Computed values

| formula | case | theory | remark | E$_{A}$ (Arrhenius) for volatile product desorption at 250 °C [eV] | log10 of the rate coefficient for desorption of the gaseous product in s⁻¹ at 250 °C |
|---|---|---|---|---|---|
| methyl-terminated amorphous SiO$_{2}$ with residual OH (2.8 Si-CH$_{3}$ and 1.4 OH per nm²), a model of SiOCH | reaction O-H* + Ru(acac)2(CO)2 → O-Ru(acac)(CO)2* + Hacac (Ru(acac)2(CO)2 = bis(acetylacetonato)dicarbonylruthenium) at a full inhibitor layer of bis(dimethylamino)dimethylsilane (bound by SiMe2(NMe2)2 + H* → SiC4H12N* + C2H7N; 0.7 per nm²), 1.45 nm² cell, gas at 10 Pa | transition-state theory on rev-vdW-DF2//r²SCAN+rVV10 | not checked against measurements; one patch of a glass that a learned potential made; the slab may have a lower form; with estimated vibrations | 0.99 | 9.3 |
| β-phase Si$_{3}$N$_{4}$(0001) covered by 6.0 OH and 6.0 NH per nm² | reaction O-H* + HfCp2Me2 → O-Hf(C5H5)2Me* + CH4 (HfCp2Me2 = bis(cyclopentadienyl)dimethylhafnium), 1.50 nm² cell, gas at 10 Pa | transition-state theory on rev-vdW-DF2//r²SCAN+rVV10 | not checked against measurements; the slab has a lower form | 0.05 | 12.8 |